Calculated properties

At the MACE-MPA-0 (machine-learned potential) level, a (11-20) slab of ordered ScTe0.5S0.5 (space group #194) (3.8 Å thick film) shows a surface energy of 0.65 J/m².
According to HISS, a (001) slab of TiMnF6 (space group #225) (4.0 Å thick film) has a theoretical band gap of 5.25 eV.
According to DFT-HSE06, a thin film exposing the (010) face of Pd4InSb3 (around 11 Å in thickness, indices relative to the ordered structure's axes, outermost Sb exchanged for Bi) (remark: doubtful) has a density of states within about 0.2 eV of the Fermi level of 0.404 states/eV per atom.
According to DFT-r2SCAN, LiSiGeAs3 (space group #9) has a bulk modulus of 53 GPa.
According to DFT-r2SCAN, a (10-10) slab of OsHfAs (space group #189) (22.5 Å thick film) has a surface energy of 2.04 J/m².
At the r²SCAN+rVV10 level, the (10-11) surface of AlB2-type MgB2 (space group P6/mmm) (8.5 Å film) shows a surface energy of 2.12 J/m².
According to r²SCAN+SOC, a (0001) slab of Cu2Ir3 (space group #166) (10.7 Å thick film) has a work function of 5.69 eV.
At the DFT-r2SCAN level, a neutral Sn antisite on the Te site (Sn(Te)) (site 6 of 7) in Sn4Ge4SeTe7 (space group #1) (supercell of 32 atoms) shows a mean outward shift of the defect site's first shell of neighbours of -0.163 Å and a largest shift of a host atom of 0.542 Å.
According to DFT-r2SCAN, Zn replacing Al (Zn(Al)) in beta-AlLiH4 (25% Zn substitution) has a theoretical widest gap near the Fermi level of 3.140 eV and a theoretical gap between filled and empty levels of 0.000 eV.
According to DFT-HSE06, the neutral Ni vacancy (V(Ni)) in AgNiLaSi2 (space group #129) (supercell of 30 atoms) has a density of states within about 0.4 eV of the Fermi level of 0.315 states/eV per atom.
At the DFT-PBEsol level, the (010) surface of Hg2Zn3S2Te3 (space group Imm2) (4.2 Å film) shows an electron affinity of 3.70 eV.
At the PET-OMat-S (machine-learned potential) level, the (100) surface of Pd2Al (space group Pnma) (10.8 Å film) shows a surface energy of 1.52 J/m².